DFT results

HSE06 on r2SCAN geometries gives an O atom (bonded to 3 In and 1 Ga; 2.77 Å from the defect) at an O vacancy holding one H (charge -1; as H on metal; the missing O was bonded to 2 In and 1 Ga; nearest metals Zn at 1.5 Å, In at 1.9 Å, Zn at 2.1 Å, Zn at 2.6 Å and Ga at 3.0 Å) in non-crystalline InGaZnO₄ formed by cooling at 270 kelvin per picosecond (remark: such values missed their lab check; a learned potential made the glass; metals trap two of the electrons, and in HSE06 such forms are almost never as stable as charge +1; includes a lasting rearrangement of the glass) a C_Q(¹⁷O) of -1.68 MHz.